DFT results

With r²SCAN, we obtain for bromine at the oxygen position in Y3Al5O12 garnet a closest bromine–oxygen distance, charge state +5 of 1.77 Å, a displacement of Br from the lattice site in charge state +5 of 1.07 Å, a closest bromine–oxygen distance, charge state +4 of 1.80 Å, a displacement of Br from the lattice site in charge state +4 of 0.88 Å, a closest bromine–aluminum distance, charge state +2 of 2.47 Å and a displacement of Br from the lattice site in charge state +2 of 0.57 Å.